First-principles data

1. a 2-atom Cu cluster on bare monoclinic WO3(001), lowest flat-lying form: r2SCAN+rVV10 minimum Cu–Cu distance within the cluster 2.60 Å, shortest bond length to surface O 1.84 Å, cluster net charge from Bader analysis 1.47 e, net spin magnetisation of the cluster by Hirshfeld partitioning 0.0 μB, adhesion energy of the cluster to the support, without cluster relaxation energy (positive = attractive) 4.45 eV